{"compound": "GaPBr", "space_group": "R-3m", "method": "r²SCAN + SOC", "valence-band spin-splitting energy [meV]": 0.00, "coefficient α of the SOC-induced valence-band spin splitting [eV Å]": 0.00, "spin-splitting energy ΔE (CB) [meV]": 0.00, "conduction-band spin-splitting coefficient α [eV Å]": 0.00}
{"compound": "monoclinic Na4Sn3F10", "space_group": "C2/c", "method": "r²SCAN + SOC", "valence-band spin-splitting energy [meV]": 0.00, "coefficient α of the SOC-induced valence-band spin splitting [eV Å]": 0.00, "spin-splitting energy ΔE (CB) [meV]": 0.00, "conduction-band spin-splitting coefficient α [eV Å]": 0.00}
{"compound": "cubic Ra2PtThO6", "space_group": "Fm-3m", "method": "r²SCAN + SOC", "valence-band spin-splitting energy [meV]": 0.00, "coefficient α of the SOC-induced valence-band spin splitting [eV Å]": 0.00, "spin-splitting energy ΔE (CB) [meV]": 0.00, "conduction-band spin-splitting coefficient α [eV Å]": 0.00}
{"compound": "trigonal BaPbOsO6", "space_group": "P312", "method": "r²SCAN + SOC", "valence-band spin-splitting energy [meV]": 53, "spin-splitting energy ΔE (CB) [meV]": 200}
{"compound": "monoclinic Ag2Al2GeS6", "space_group": "C2/m", "method": "r²SCAN + SOC", "valence-band spin-splitting energy [meV]": 0.00, "coefficient α of the SOC-induced valence-band spin splitting [eV Å]": 0.00, "spin-splitting energy ΔE (CB) [meV]": 0.00, "conduction-band spin-splitting coefficient α [eV Å]": 0.00}
{"compound": "triclinic C5H14AsF3O2P2", "space_group": "P-1", "method": "r²SCAN + SOC", "valence-band spin-splitting energy [meV]": 0.00, "coefficient α of the SOC-induced valence-band spin splitting [eV Å]": 0.00, "spin-splitting energy ΔE (CB) [meV]": 0.00, "conduction-band spin-splitting coefficient α [eV Å]": 0.00}
{"compound": "monoclinic AuInZrTe3", "space_group": "P2_1/m", "method": "r²SCAN + SOC", "valence-band spin-splitting energy [meV]": 0.00, "coefficient α of the SOC-induced valence-band spin splitting [eV Å]": 0.00, "spin-splitting energy ΔE (CB) [meV]": 0.00, "conduction-band spin-splitting coefficient α [eV Å]": 0.00}
{"compound": "orthorhombic CsTlSO4", "space_group": "Cmcm", "method": "r²SCAN + SOC", "valence-band spin-splitting energy [meV]": 0.00, "coefficient α of the SOC-induced valence-band spin splitting [eV Å]": 0.00, "spin-splitting energy ΔE (CB) [meV]": 0.00, "conduction-band spin-splitting coefficient α [eV Å]": 0.00}
{"compound": "orthorhombic Ba3BAsS7", "space_group": "Pnma", "method": "r²SCAN + SOC", "valence-band spin-splitting energy [meV]": 0.00, "coefficient α of the SOC-induced valence-band spin splitting [eV Å]": 0.00, "spin-splitting energy ΔE (CB) [meV]": 0.00, "conduction-band spin-splitting coefficient α [eV Å]": 0.00}
{"compound": "elpasolite Cs2KInF6", "space_group": "Fm-3m", "method": "r²SCAN + SOC", "valence-band spin-splitting energy [meV]": 0.00, "coefficient α of the SOC-induced valence-band spin splitting [eV Å]": 0.00, "spin-splitting energy ΔE (CB) [meV]": 0.00, "conduction-band spin-splitting coefficient α [eV Å]": 0.00}
{"compound": "orthorhombic CaCuScSe3", "space_group": "Cmcm", "method": "r²SCAN + SOC", "valence-band spin-splitting energy [meV]": 0.00, "coefficient α of the SOC-induced valence-band spin splitting [eV Å]": 0.00, "spin-splitting energy ΔE (CB) [meV]": 0.00, "conduction-band spin-splitting coefficient α [eV Å]": 0.00}
{"compound": "monoclinic ordered KIn0.5Ga0.5Br2", "space_group": "P2/m", "method": "r²SCAN + SOC", "valence-band spin-splitting energy [meV]": 0.00, "coefficient α of the SOC-induced valence-band spin splitting [eV Å]": 0.00, "spin-splitting energy ΔE (CB) [meV]": 0.00, "conduction-band spin-splitting coefficient α [eV Å]": 0.00}
{"compound": "C14H10O2N4", "space_group": "P-1", "method": "r²SCAN + SOC", "valence-band spin-splitting energy [meV]": 0.00, "coefficient α of the SOC-induced valence-band spin splitting [eV Å]": 0.00, "spin-splitting energy ΔE (CB) [meV]": 0.00, "conduction-band spin-splitting coefficient α [eV Å]": 0.00}
{"compound": "monoclinic C6H6S5", "space_group": "P2_1/c", "method": "r²SCAN + SOC", "valence-band spin-splitting energy [meV]": 0.00, "coefficient α of the SOC-induced valence-band spin splitting [eV Å]": 0.00, "spin-splitting energy ΔE (CB) [meV]": 0.00, "conduction-band spin-splitting coefficient α [eV Å]": 0.00}
{"compound": "hurlbutite (CaBe2(PO4)2)", "method": "r²SCAN + SOC", "valence-band spin-splitting energy [meV]": 0.00, "coefficient α of the SOC-induced valence-band spin splitting [eV Å]": 0.00, "spin-splitting energy ΔE (CB) [meV]": 0.00, "conduction-band spin-splitting coefficient α [eV Å]": 0.00}
{"compound": "monoclinic CsNa2TlI4", "space_group": "P2/m", "method": "r²SCAN + SOC", "valence-band spin-splitting energy [meV]": 0.00, "coefficient α of the SOC-induced valence-band spin splitting [eV Å]": 0.00, "spin-splitting energy ΔE (CB) [meV]": 0.00, "conduction-band spin-splitting coefficient α [eV Å]": 0.00}